DFT results

According to r2SCAN+rVV10 on rescaled r2SCAN geometries, C_i migration in MoP (P-6m2, hexagonal) (remark: not checked against measurements) has a migration barrier for diffusion within the (001) plane (without zero-point energy) of 1.12 eV and a migration barrier for diffusion within the (001) plane (with zero-point energy from r2SCAN) of 1.12 eV.